PdFeTa₂ (P4/mmm)
functional: DFT (r2SCAN)
bare Drude plasma energy: 5.14 eV
lowest of the three principal unscreened plasma energies: 4.12 eV
lowest plasmon energy ħω_pl: 15.84 eV
negative of the ratio of the real to the imaginary part of the permittivity at 633 nm: 0.29
total solar absorptance of an opaque surface: 36 %
fraction of daylight transmitted by a 10-nm-thick film: 24 %